DFT results

Ge–Ge oxidation in GeH(GeH3)2–GeH3 (Ge cluster model) by CH3CO3H(aq) (concerted oxidation with 3 additional explicit waters, etchant concentration 1 mol L⁻¹) was studied in ωB97M-V/SMD//B3LYP-D4 (remark: this method missed its lab check; probably too high, as this functional overestimates saddles with a long O-O bond), where its electronic energy of the transition state relative to the separated reactants (2 Ge-O bonds form, Ge-Ge breaks, O-O breaks and H transfer) equals 95.7 kJ/mol.